Calculated properties

When rutile TiO2 with 2 Sc for Ti and 1 O vacancy in 8 formula units (lowest arrangement found, (001) film at -2% biaxial strain, space group Imm2, the ideal rutile cell's axes a ≤ b) is calculated with PBEsol (remark: not checked against measurements), the lattice constant a is 4.557 Å, the lattice constant b is 4.557 Å, the lattice constant c is 3.089 Å, the volume per formula unit is 32.00 Å³ and the largest deviation of a cell angle from 90° is 3.8 degrees.